Simulation summary

Task: estimate the PBEsol + non-self-consistent spin-orbit coupling on rescaled r²SCAN geometries result for an unsupported (001) film with a thickness of 1.14 nm, made of tantalum phosphide (I41md, no. 109) (thickness: 8 atomic layers, surfaces: nonequivalent, top termination: Ta, temperature: 300 K, current direction: less conductive in-plane <100>) (remark: not checked against measurements; functionals differ widely on its moments).
Answer: ballistic conductance per width 6.36 G₀/nm, ballistic conductance per cross-sectional area 0.435 ×10¹⁵ S/m², ratio to the bulk's ballistic conductance per area 12.2 and ratio to the bulk's conductivity (at the same constant relaxation time) 8.01

Task: estimate the HSE06-D3(BJ) on r²SCAN+rVV10 geometries result for a bilayer of H-WSTe (S-W-Te from the bottom) on MoSe2 in AbA CaC stacking (sites lettered from the bottom, anions in capitals, strained to a common lattice) (remark: not checked against measurements).
Answer: electrostatic potential step (vacuum above minus below) 1552.2 mV

Q: What does rev-vdW-DF2 with HSE06 band edges give for a Ta substitutional on Ga in corundum-type gallium(III) oxide (μ_i = μ_i(pure element) for every species) (remark: not checked against measurements)?
A: The formation energy with Fermi level in mid gap is -3.59 eV and the most stable charge with Fermi level in mid gap is 2 e.

Task: estimate the r²SCAN result for a Ga atom (neighbours O at 1.80, 1.84 and 1.87 Å; H at 1.72 Å; nearest metal In at 3.15 Å; 1.72 Å from the defect) at an O vacancy holding one H (charge -1; as H on metal; the missing O was bonded to 2 In, 1 Ga and 1 Zn; nearest metals Zn at 1.9 Å, Ga at 2.0 Å, In at 2.6 Å, In at 2.8 Å and Ga at 3.2 Å) in amorphous InGaZnO4 of low density (5.53 g/cm³) (remark: such values missed their lab check; a learned potential made the glass; metals trap two of the electrons, and in HSE06 such forms are almost never as stable as charge +1).
Answer: quadrupole coupling C_Q of ⁷¹Ga -23.7 MHz and field-gradient asymmetry η 0.63

Q: What does r²SCAN on HSE06 geometries give for a Cr substitutional on Si in beta-silicon nitride (charge +1, spin 1/2, about Cs symmetry, nucleus: N with 2 Si at 1.76 to 1.77 Å and 1 Cr at 1.77 Å, 1.77 Å from the atom with the most spin, mean of 3 alike) (remark: in a test radical the isotropic part was over 25% off the all-electron value)?
A: The isotropic ¹⁴N hyperfine coupling a is -8.12 MHz and the axial ¹⁴N hyperfine coupling b (A∥ = a + 2b) is -3.04 MHz.

Task: estimate the transition-state theory on r²SCAN+rVV10 result for the reaction Si-F + H2 → Si-H + HF of one molecule with one Si-F bond in amorphous silicon oxyfluoride (SiOF) whose F atomic fraction is 7% (represented by Si36F8O68) (cleavage of one 1.58 Å bond chosen for a low-lying product, between an attacked Si bonded to 1 F and 3 O and a leaving F bonded to 1 Si) (remark: not checked against measurements; the glass is a bond-switching model; no tunnelling or back reaction).
Answer: log10 of the prefactor in s⁻¹ (including the zero-point term, 25 °C) 11.4, log10 of the rate constant in s⁻¹ (once the molecule is beside the bond, 400 °C) -9.0, log10 of the rate per bond in s⁻¹ (in equilibrium with the gas at 1 bar, 400 °C) -14.9, log10 of the prefactor in s⁻¹ (including the zero-point term, 400 °C) 11.4, log10 of the rate constant in s⁻¹ (once the molecule is beside the bond, 900 °C) -0.4 and log10 of the rate per bond in s⁻¹ (in equilibrium with the gas at 1 bar, 900 °C) -5.7

Task: estimate the ωB97M-V//ωB97X-D3(BJ) result for the gas-phase dissociative electron attachment e⁻ + IrCp(PF3) → IrCp⁻ + PF3 (remark: not checked against measurements; a ground state's spin is unsure).
Answer: thermochemical threshold energy at 0 K 1.67 eV

Q: What does DFT-LDA give for La,Al-codoped polar orthorhombic (Pca2_1) HfO2 with La on 6.25% and Al on 6.25% of the cation sites and compensating vacancies on 3.12% of the O sites (no applied stress, random alloy modelled by one Hf28La2Al2O62 SQS, single-domain, axis convention: 1 the longest axis, 3 parallel to P on the fluorite-referenced branch) (remark: not checked against measurements; the polar phase is strongly distorted)?
A: The piezoelectric constant d33 is -2.6 pm/V, the piezoelectric constant d31 is 1.6 pm/V, the piezoelectric constant d32 is -5.3 pm/V, the piezoelectric constant d15 is -1.7 pm/V, the piezoelectric constant d24 is 11.4 pm/V and the piezoelectric constant d33,f of a clamped film (along c) is -3.98 pm/V.

Q: What does ωB97X-V give for gaseous Ru(NHSi(NH2)3)(C2H5)(CO)2?
A: The dipole moment is 4.59 D.

Q: What does DFT-LDA give for wurtzite ZnO doped with 50% Mg on the cation sites ((0001) thin film under -1% biaxial strain, one quasirandom Zn24Mg24O48 supercell) (remark: not checked against measurements)?
A: The electromechanical coupling kt² is 11.6 %.

Q: What does B2GP-PLYP-D3(BJ)//ωB97X-D3(BJ) give for the gas-phase ion-pair formation e⁻ + Nb(NH2) → Nb⁺ + NH2⁻ + e⁻ (remark: not checked against measurements; an atom's spin-orbit lowering may be too small)?
A: The thermochemical threshold energy at 0 K is 9.93 eV.

Task: estimate the RPBE//rev-vdW-DF2 result for Al–Cl scission in adsorbed Al(CH3CH(CH2)CH3)3Cl yielding surface-bound Al(CH3CH(CH2)CH3)3 and Cl fragments on Al-terminated γ-TiAl(110).
Answer: activation barrier from the adsorbed reactant 0.76 eV